Simulation summary

Compound & Case & Functional & Displacement of Ge from the lattice site [Å] \\
\hline
zinc-blende ZnSe & point defect Ge$_\text{Zn}$, q = +2 & DFT (r2SCAN) & 0.00 \\